Simulation summary

## InGaZnO<sub>4</sub> (P2/m), Tc substituting for Ga, cation-ordered cell, M = 1 μB at charge +3, M = 2 μB at charge +2
HISS results
mass-weighted atomic displacement between the relaxed +3 and +2 charge states: 2.38 amu^½ Å
largest atom displacement on changing charge state, +3/+2: 0.12 angstrom